Simulation summary

At the rev-vdW-DF2 level, Rh(acac)3 adsorbed on Rh(211) precovered with 0.6 CH3 per nm² (1.78 nm² cell, acac: acetylacetonate) shows a shortest bond from adsorbate C to surface Rh of 2.15 Å, a shortest bond from adsorbate O to surface Rh of 2.08 Å, a longest C-C bond length within the adsorbate of 1.51 Å, a longest Rh-O bond length within the adsorbate of 2.03 Å and a longest C-O bond length within the adsorbate of 1.38 Å.